Nb₂NiSe₂S₄ (space group C2/m, No. 12), conduction electrons | HSE06 with spin–orbit coupling | thermoelectric power at 300 K and a carrier density of 1e+18 cm⁻³: -5 uV/K | thermoelectric power at 300 K and a carrier density of 1e+19 cm⁻³: -5 uV/K